* decomposition of surface-bound CH2C(O)CHC(CH)O to surface-bound CH2C(O)CHC(C)O and hydrogen adatom on Rh(100): harmonic transition-state theory on rev-vdW-DF2 (remark: this method missed its lab check on barriers) log10 k_f(200 °C) in s⁻¹ 8.2, log10 k_f(300 °C) in s⁻¹ 9.2, log10 k_f(400 °C) in s⁻¹ 9.9, log10 of the reverse rate constant in s⁻¹ at 300 °C, per site at unit coverages 6.7
* reaction Ir(cod)(Cp)* → Ir(cyclo[CCHCHCHCH])(cod)* + H* on Ir(111) precovered with 7.4 O per nm², 1.61 nm² cell, cod: 1,5-cyclooctadiene: harmonic transition-state theory on rev-vdW-DF2 (remark: this method missed its lab check on clean surfaces' barriers; the barrier may be too high, as the path starts above the reactants' lowest state; may be too fast, as any rise to the separated fragments isn't counted) log10 k_f(200 °C) in s⁻¹ 5.5, log10 k_f(300 °C) in s⁻¹ 6.9, log10 k_f(400 °C) in s⁻¹ 7.8
* reaction MoH2Cp2* → MoH2(cyclo[CCHCHCHCH])(Cp)* + H* on Mo(110) precovered with 4.6 H per nm², slab area 1.75 × 10⁻¹⁴ cm² per cell: harmonic transition-state theory on RPBE//rev-vdW-DF2 (remark: an adsorbate's ring lies on the surface, and has nearly left its metal; may be too fast, as any rise to the separated fragments isn't counted) log10 k_f(200 °C) in s⁻¹ 4.1, log10 k_f(300 °C) in s⁻¹ 5.6, log10 k_f(400 °C) in s⁻¹ 6.8
* Al(N(CH3)2)3Cl* → Al(N(CH3)2)3* + Cl* on the Al/Ru-terminated RuAl(110) surface: harmonic transition-state theory on optB88-vdW//rev-vdW-DF2 (remark: the same calculation in rev-vdW-DF2 missed its lab check on barriers) log10 k_f(200 °C) in s⁻¹ 8.1, log10 k_f(300 °C) in s⁻¹ 9.0, log10 k_f(400 °C) in s⁻¹ 9.7, log10 of the reverse rate constant in s⁻¹ at 300 °C, per site at unit coverages 6.4
* reaction Ru(Me-amd)2(CO)2* → Ru(Me-amd)2(CO)* + CO* on Ru(10-15) precovered with 5.9 CO per nm², 1.69 nm² cell, Me-amd: N,N'-dimethylacetamidinate: harmonic transition-state theory on rev-vdW-DF2 (remark: this method missed its lab check on clean surfaces' barriers; the saddle has no imaginary mode on a rigid slab; may be too fast, as any rise to the separated fragments isn't counted) log10 k_f(200 °C) in s⁻¹ 7.3, log10 k_f(300 °C) in s⁻¹ 8.2, log10 k_f(400 °C) in s⁻¹ 8.9